According to DFT (PBE), ordered ZnSe0.5Te0.5 (P3m1) has an incompressibility of 48 GPa. According to DFT (PBE), the (001) face of IrCoGeSi (P2_1) (9.5 Å slab) has a mean nearest-neighbor separation of 2.366 Å, a height difference between the highest and lowest nuclei in the film of 8.954 Å and a shortest interatomic distance of 2.260 Å. At the DFT (PBEsol) level, the point defect V_Al^{0} (site 2 of 2) in ordered Ga0.6Al0.4P (Cm) (30-atom simulation cell, with respect to the elemental phases) shows a formation enthalpy of 4.80 eV. According to DFT (PBE), ZrGa3 (I4/mmm) has an average DOS within approximately ±0.2 eV of the Fermi level of 0.288 states/eV per atom and an average v_F of 7.286 10⁵ m/s. According to MS2, the (10-10) face of NiAs-type VP (5.4 Å slab) has a WF of 4.93 eV. At the DFT (PBEsol) level, a neutral F interstitial in InGa3As4 (R3m) (32-atom cell) shows a maximum change in position of a host atom of 0.288 Å. According to PW91, ordered YAl2.5In0.5N4 (R-3m) has an average volume per atom of 10.7 Å3/atom. At the DFT-LDA level, the (110) face of MnFeB8 (P2/m) (5.0 Å slab) shows an average DOS within approximately ±0.2 eV of the Fermi level of 0.231 states/eV per atom, a spin polarization near E_F of 2.32 % and a largest on-site spin moment of 0.547 Bohr magnetons. According to PET-OMAD-S (machine-learned potential), the point defect Mg_Sn in ordered Si0.5Ge0.375Sn0.125 (R3m) (site fraction 1/4) has a substitution energy of 1.00 eV. According to DFT (PBE), the (100) surface of AgIn (C2/m) (7.3 Å film) (remark: doubtful) has an average DOS within approximately ±0.2 eV of the Fermi level of 0.428 states/eV per atom. At the r²SCAN+D3(BJ) level, Ti2ZrSe4Te2 (C2/m) shows an average DOS within approximately ±0.4 eV of the Fermi level of 0.274 states/eV per atom. According to PET-OMat-S (machine-learned potential), the (100) face of FeTeS (Pmn2_1) (3.6 Å slab) has an E_surf of 0.58 J/m2. According to DFT (PBE), the (100) face of Y2BiO2 (I4/mmm) (5.8 Å slab) has a WF of 3.08 eV. According to DFT (PBE), ordered Mg0.375Cd0.125Hg0.25Zn0.25Te (C2) has a density of 5.318 g/cc, a mean nearest-neighbor separation of 2.746 Å, a unit cell dimension a of 9.150 Å, a unit cell dimension b of 12.96 Å, a unit cell dimension c of 9.153 Å and a lattice angle β of the conventional cell of 90.00 deg. At the DFT (PBEsol) level, the (100) face of PtGe4 (P4/nbm) (12.0 Å slab) shows a mean nearest-neighbor separation of 2.532 Å, a height difference between the highest and lowest nuclei in the film of 11.00 Å and a shortest interatomic distance of 2.482 Å. At the PBEsol+D3(BJ) level, a freestanding sheet of ordered GaTe0.5Se0.5 shows a theoretical energy band gap of 1.28 eV. At the PBEsol+D3(BJ) level, the point defect Sb_Se^{0} (next to 1 Bi and 5 Sb) in a sheet of BiSb3Se2Te4 (20-atom simulation cell) shows a theoretical largest spacing between adjacent energy levels near the Fermi level of 0.446 eV and a theoretical energy separation between the highest filled and lowest empty states of 0.000 eV. According to DFT-LDA, the (010) face of ordered In0.25Ga0.25Al0.5Sb (Cm) (6.6 Å slab) has an ionisation energy of 4.97 eV. At the HSE06 hybrid DFT level, a freestanding sheet of Bi2Se2Te shows an ionisation energy of 6.41 eV. According to DFT (PBE), the point defect V_I^{0} in Tl3Cl2I (P-6m2) (24-atom simulation cell) has a mean outward displacement of first-shell atoms from the defect site of -0.086 Å and a maximum change in position of a host atom of 0.199 Å. At the PBE+D3 level, the point defect Sn_C (site 2 of 3) in SiC (C2) (site fraction 1/15) (remark: doubtful: the average over energy may be far from the value at the Fermi level itself, and can even change the other way) shows an average DOS within approximately ±0.4 eV of the Fermi level of 0.129 states/eV per atom. At the rev-vdW-DF2 level, the (001) face of LiAgF4 (P2_1/c) (8.1 Å slab) shows an electron affinity of 8.23 eV. According to DFT (PBEsol), the (11-20) surface of GeSiCSn (P3m1) (3.7 Å film) has an electron affinity of 4.10 eV. At the DFT (PBEsol) level, the (100) surface of IrNiGe2 (Pmn21) (3.6 Å film) shows an E_surf of 1.42 J/m2. At the DFT (PBE) level, the (11-20) face of GeSi2 (P-3m1) (7.8-Å-thick slab passivated with hydrogen) shows an electron affinity of 3.46 eV. At the PW91 level, the point defect As_Ge (site 3 of 3) in Si2CGe (P1) (site fraction 1/6) (remark: doubtful: it includes the strain energy of another functional's geometry) shows a substitution energy of 0.10 eV. At the DFT (PBE) level, In6P5As (Cm) shows a theoretical energy band gap of 0.50 eV. At the DFT (PBEsol) level, the point defect P_S in a sheet of ordered AlTe0.5Se0.25S0.25 (site fraction 1/4) shows a unit cell dimension a of 3.799 Å, a unit cell dimension b of 6.588 Å, a thickness d from the bottommost to the topmost atom of 5.255 Å, a ⟨d⟩ from the doped site to its 3 NNs of 2.352 Å and a relative variation of the area per atom of -2.236 %. According to DFT (PBEsol), LiCuAl10O16 (P2/m) (remark: doubtful) has a reciprocal of the direction-averaged inverse hole effective mass of 3.233 mₑ. At the SevenNet-l3i5+D3(BJ) (machine-learned potential) level, Al7SnSe6S2 (P3m1) (small pair separation) shows a pair interaction energy (negative = attractive) of 0.754 eV. According to DFT (PBE), the point defect S_P in Al2NP (R-3m) (site fraction 1/7) has an average DOS within approximately ±0.4 eV of the Fermi level of 0.197 states/eV per atom. At the r2SCAN meta-GGA level, a neutral O interstitial in Th2SiGeO8 (I-4m2) (48-atom cell) shows a maximum change in position of a host atom of 0.971 Å.